compound & method & remark & result \\
\hline
palladium(110) on magnesium germanium nitride (010) & r2SCAN+rVV10 with HSE06 band edges & this method failed a lab check: a barrier's change between two metals on one substrate & electron barrier 2.11 eV; hole barrier 2.06 eV \\
Al0.6875Ga0.3125N/In0.125Ga0.875N on GaN(0001) & HSE06+SOC & this method failed a lab check: barrier for holes & hole barrier from the first layer into the second -0.531 eV \\
strontium chloride (111)/lead sulfide (111) & r2SCAN+rVV10 with HSE06 band edges & - & valence offset (film less substrate) -3.91 eV \\
tantalum(110) on tin dioxide (100) & r2SCAN+rVV10 with HSE06 band edges & this method failed a lab check: a barrier's change between two metals on one substrate & electron barrier -0.56 eV; hole barrier 3.41 eV \\
molybdenum phosphide (10$\bar{1}$0)/bismuth germanate (100) stack & r2SCAN+rVV10 & - & shortest distance across 1.65 Å; interface dipole 0.25 eV \\
β-AlGa$_{0.5}$In$_{0.5}$O$_{3}$/β-Ga$_{2}$O$_{3}$ heterostructure, (010) orientation, at the in-plane lattice constant of β-Ga$_{2}$O$_{3}$ & a dielectric-dependent hybrid+SOC & this method failed a lab check: barrier for holes & hole barrier from the first layer into the second -0.036 eV \\
Pd$_{3}$B(110)/Ni$_{2}$In$_{3}$(01$\bar{1}$1) stack & r2SCAN+rVV10 & - & work of separation 2.84 J/m²; shortest distance across 1.93 Å; contact potential 0.45 eV \\
PtSn/cadmium sulfide (10$\bar{1}$0) contact & r2SCAN with HSE06 band edges & this method failed its lab check & electron barrier 0.11 eV; hole barrier 2.05 eV \\
cubic zinc sulfide (110)/magnesium germanide (110) stack & r2SCAN+rVV10 & - & work of separation 0.72 J/m²; shortest distance across 2.40 Å; interface dipole 0.49 eV \\
In0.6875Al0.3125As0.375P0.625/In0.9375Ga0.0625P on In0.75Al0.25P(001) & HSE06+SOC & - & electron barrier from the first layer into the second -0.255 eV; hole barrier from the first layer into the second 0.018 eV; calculated first layer's gap 1.669 eV; calculated second layer's gap 1.432 eV \\
ruthenium diboride/zinc oxide (10$\bar{1}$0) contact & DFT (r2SCAN) & - & interface energy 1.65 J/m² \\
Nb5Sb4 on Si(110) & r2SCAN with HSE06 band edges & this method failed its lab check & electron barrier 0.49 eV; hole barrier 0.63 eV \\